## rhombohedral CrScSr$_3$O$_6$ in R$\bar{3}$c, rhombohedral
PBEsol+U results
remark: not the ground state
largest single-site spin moment (m$_{max}$): 2.439 μ_B